First-principles data

| Compound | Space group | Case | Functional | Result |
|---|---|---|---|---|
| ordered Hf0.75Ti0.25C | No. 65 | - | revTPSS | D(E) averaged from about 0.4 eV below to about 0.4 eV above EF 0.156 states/eV per atom |
| pyrite IrO2 | - | aluminum-for-iridium substitution (AlIr), with 25% aluminum | revTPSS | D(E) averaged from about 0.4 eV below to about 0.4 eV above EF 0.547 states/eV per atom |
| Hf3ZrCN3 | R3m | Se substituting for C, 1 in 4 | PBE | D(E) averaged from about 0.4 eV below to about 0.4 eV above EF 0.280 states/eV per atom |
| TiNb2MoSi8 | No. 21 | neutral niobium monovacancy (VNb), 24-atom supercell | AM05 | D(E) averaged from about 0.4 eV below to about 0.4 eV above EF 0.350 states/eV per atom |
| Zr10Al3Sb3 | No. 189 | zinc-for-aluminum substitution (ZnAl), substitution level 1/6 | vdW-DF | D(E) averaged from about 0.4 eV below to about 0.4 eV above EF 0.688 states/eV per atom |
| Ni8CO | No. 123 | neutral oxygen monovacancy (VO), 40-atom supercell | PBEsol | D(E) averaged from about 0.4 eV below to about 0.4 eV above EF 1.309 states/eV per atom; spin polarization near EF -45.19 %; net spin magnetization integrated over the cell 10.88 μ_B; largest atomic spin magnetic moment 0.679 μ_B |
| Nb3Mo3Al2C4 | No. 164 | - | PBE+D2 | D(E) averaged from about 0.4 eV below to about 0.4 eV above EF 0.493 states/eV per atom |
| MnP | No. 62 | neutral manganese monovacancy (VMn), 32-atom supercell | r2SCAN | D(E) averaged from about 0.4 eV below to about 0.4 eV above EF 0.451 states/eV per atom; spin polarization near EF -40.25 %; net spin magnetization integrated over the cell 21.06 μ_B; largest atomic spin magnetic moment 1.941 μ_B |
| Zr6CN5 | No. 164 | neutral nitrogen monovacancy (VN) (site 3 of 3), 36-atom supercell | r2SCAN | D(E) averaged from about 0.4 eV below to about 0.4 eV above EF 0.284 states/eV per atom |
| Au5Sb | No. 155 | neutral nitrogen in an interstitial position (N_i), 24-atom supercell | PBEsol | D(E) averaged from about 0.4 eV below to about 0.4 eV above EF 0.320 states/eV per atom |
| NaMg4Sc | No. 216 | neutral antisite magnesium on the scandium sublattice (MgSc), 24-atom supercell | PBE | D(E) averaged from about 0.4 eV below to about 0.4 eV above EF 0.701 states/eV per atom |
| MnTe | No. 164 | cadmium-for-manganese substitution (CdMn), substitution level 1/18 | PBEsol | D(E) averaged from about 0.4 eV below to about 0.4 eV above EF 0.428 states/eV per atom; spin polarization near EF -0.83 %; net spin magnetization integrated over the cell 4.801 μ_B; largest atomic spin magnetic moment 3.941 μ_B |